DFT results

[DFT-r2SCAN] near-interface Mg_Ga with added H in a-SiO2/a-InGaZnO4 (model 2), 3.9 angstroms inside the InGaZnO4 (amorphous) from interface 1 (remark: one site in one model; the glass itself may hold the carrier; the same calculation in HSE06 missed its lab check): transition level above valence band of amorphous InGaZnO4 (+2/0) = 0.08 eV
[HISS] O vacancy with added H near the amorphous Al2O3/amorphous InGaZnO4 interface, 0.2 angstroms inside the InGaZnO4 (amorphous) from interface 1 (remark: one site in one model; the glass itself may hold the carrier; the passivant doesn't stay bonded at the defect; its depth differs with its charge; the same calculation in HSE06 missed its lab check): transition level above valence band of amorphous InGaZnO4 (+3/+1) = 3.17 eV